With PBE, we obtain for hexagonal ScTaN2(10-12) (P6_3/mmc, no. 194) a workfunction of 3.98 eV.
Calculations on SnTaS2 (P63/mmc) with r²SCAN yield a weighted surface energy γ̄ (Wulff shape) of 0.68 J/m², a Wulff area ratio A_{hkl}/A_total for the dominant form of 48 %, a flatness of the equilibrium crystal habit of 2.13, an elongation of the equilibrium crystal habit of 1, a Wadell sphericity of the Wulff polyhedron of 0.84 and a formation energy E_f of 5 nm NPs of -0.818 eV atom⁻¹.